{"formula": "TiCoGe", "sg": "P-62m", "case": "+3.6% biaxial strain in the (0001) plane, other dimensions held", "xc": "PET-OMat-S (machine-learned potential)", "lowest optical-branch frequency at the BZ center (negative for an imaginary mode) [cm⁻¹]": -33.31}
{"formula": "Ga3BAs4", "sg": "R3m", "xc": "PET-OMat-S (machine-learned potential)", "volume [Å³ per atom]": 21.3}
{"formula": "Cs3Sc2AlSb3H3", "sg": "R3", "xc": "PBEsol", "elastic constant C33 [GPa]": 23.37, "elastic constant C44 [GPa]": 10.53, "ν_VRH": 0.326, "aggregate compressional wave velocity VP [km/s]": 2.929, "S-wave velocity of the polycrystalline material [km/s]": 1.489, "θD from the mean sound velocity [K]": 158.5}
{"formula": "IrRh", "sg": "R-3m", "xc": "HISS+SOC", "calculated band-gap energy [eV]": 0.00}
{"formula": "HgBeZn2S4", "sg": "R3m", "xc": "LDA", "directionally averaged hole effective mass (harmonic mean) [mₑ]": 0.444}
{"formula": "Ca2PtAuP2", "sg": "Amm2", "xc": "PET-OMat-S (machine-learned potential)", "largest normal-mode wavenumber at the simulation cell's Brillouin-zone center [cm⁻¹]": 343.4}
{"formula": "2H-BaNiO3", "case": "+1% biaxial strain parallel to (0001)", "xc": "mBJ", "calculated band-gap energy [eV]": 2.72}
{"formula": "LiSnAs", "sg": "R-3m", "xc": "SevenNet-0 (machine-learned potential)", "Voigt–Reuss–Hill shear modulus [GPa]": 14.20, "isotropic Young's modulus in the Voigt–Reuss–Hill (VRH) scheme [GPa]": 37.22, "elastic constant C11 [GPa]": 60.07, "elastic constant C12 [GPa]": 29.46, "elastic constant C13 [GPa]": 19.31, "elastic constant C33 [GPa]": 44.79}